At the PBEsol level, Ti₃MoIr₂ (space group #65) (biaxial ε_∥ = +0.5%, (001) plane) shows a N(E) within ~0.2 eV of E_F of 0.420 states/eV per atom, an E_strained − E_unstrained of 0.688 meV atom⁻¹ and an avg. in-plane stress (+ = tension) of 1.732 GPa.